Simulation summary

Compound & Space group & System & Functional & Remark & Mean electron mass [m_e] \\
\hline
Sc$_{6}$S$_{2}$OSe$_{6}$ & Imm2 & - & HLE16 & - & 4.03 \\
C$_{8}$H$_{6}$N$_{2}$O$_{2}$Se$_{4}$ & P$\bar{1}$ & at the lattice parameters of C$_{8}$H$_{6}$N$_{2}$O$_{2}$S$_{4}$ & HSE06+D3(BJ) & - & 0.57 \\
RbAgHgS2 & I-4m2 & - & DFT-r2SCAN & - & 0.18 \\
potassium hexachloroplatinate & P4/mnc & - & rSCAN & doubtful & 0.74 \\
SbAs$_{3}$Te$_{6}$ & P2$_{1}$/m & - & DFT-PBEsol & doubtful: it relaxed to a cell whose proportions differ from the given one's by over 8% & 0.18 \\
MgBeMn$_{2}$Te$_{4}$ & Cm & [010] axis strained by +4.5%, remaining dimensions unchanged & DFT-r2SCAN & - & 2.35 \\
Ca2CdTe3 & Immm & - & DFT-HSE06 & - & 0.63 \\
delafossite CuInO2 & R-3m & - & DFT-HSE06 & - & 0.46 \\
CsRb$_{3}$Pd$_{2}$H$_{8}$ & P$\bar{4}$ & - & HLE17 & - & 1.17 \\
PBr$_{2}$ & P$\bar{1}$ & - & vdW-DF-C09 & - & 0.92 \\
Na$_{2}$ZnSnSe$_{4}$ & I$\bar{4}$2m & external pressure of 2 GPa & WC & - & 0.41 \\
AgNaMnTe$_{2}$ & F222 & - & DFT-PBEsol & doubtful & 1.90 \\
BeMnO$_{2}$ & I$\bar{4}$2d & - & mBJ & not the ground state & 0.46 \\
Zn$_{2}$Cd$_{2}$SeTe$_{3}$ & Amm2 & - & DFT-r2SCAN & - & 0.11 \\
C$_{10}$H$_{6}$Cl$_{2}$N$_{2}$S$_{2}$ & P$\bar{1}$ & - & optB88-vdW & - & 1.09 \\
C$_{4}$H$_{8}$N$_{12}$O$_{6}$ & P2$_{1}$/c & - & PBEsol+D3(BJ) & - & 3.41 \\
LiCdInSe$_{3}$ & Cm & +3% (010) biaxial strain & HSEsol & - & 0.17 \\
ZnCdTe$_{2}$ & P$\bar{4}$m2 & +3% [110] uniaxial strain & r2SCAN-L & - & 0.10 \\
RbY$_{2}$TlSe$_{4}$ & P$\bar{6}$m2 & -1% (11$\bar{2}$0) biaxial strain & DFT-PBEsol & doubtful & 0.64 \\
MgPb3Se4 & P-43m & - & DFT-PBEsol & doubtful & 0.54 \\
CsAgCdTe$_{2}$ & I$\bar{4}$m2 & - & mBJ & - & 0.26 \\
CB4Cl6O & R3m & - & PBEsol+D3(BJ) & doubtful: the result may have an error that comes from the set-up or the analysis & 2.83 \\
Li$_{2}$InICl$_{2}$ & I$\bar{4}$2m & - & DFT-PBEsol & - & 0.48 \\
RbFeO$_{6}$I & P312 & - & HLE17 & doubtful & 2.45 \\